DFT (r2SCAN) predicts that an O atom (bonded to 1 In and 3 Ga; to 1 In and 2 Ga without the defect; 2.72 Å from the defect) at interstitial H (charge -1; as H on metal; nearest metals Ga at 1.7 Å, Zn at 1.8 Å, Ga at 2.9 Å, Zn at 2.9 Å and Ga at 3.2 Å) in InGaZnO₄ with an amorphous structure (remark: such values missed their lab check; a learned potential made the glass; usually not the lowest form at this charge) has a C_Q(¹⁷O) of -1.34 MHz and an asymmetry parameter η of the electric field gradient tensor of 0.36.